Simulation summary

Task: estimate the HSE06 with spin-orbit coupling where it matters, averaged at 300 K, over all directions result for BCuHg$_2$Se$_4$ (#82).
Answer: mean hole mass in HSE06 0.64 mₑ

Q: What does HSE06 with spin-orbit coupling where it matters, averaged at 300 K, over all directions give for CdPSbSr$_2$ (#36)?
A: The mean hole mass in HSE06 is 0.49 mₑ.

Task: estimate the HSE06 with spin-orbit coupling where it matters, averaged at 300 K, over all directions result for CaHfN2 (R-3m) (carriers: holes).
Answer: mean hole mass in HSE06 0.49 mₑ

Task: estimate the HSE06 with spin-orbit coupling where it matters, averaged at 300 K, over all directions result for alpha-O$_4$SnW (carriers: holes).
Answer: mean hole mass in HSE06 2.76 mₑ